gaseous Cu(nacnac)(C2H4)⁻, doublet, rearranged, anion of: (N,N'-dimethyl-2,4-pentanediiminato)(ethylene)copper | ωB97X-D3(BJ) (remark: the ion is at best metastable) | shortest Cu-N distance: 2.027 Å | shortest Cu-C distance: 1.988 Å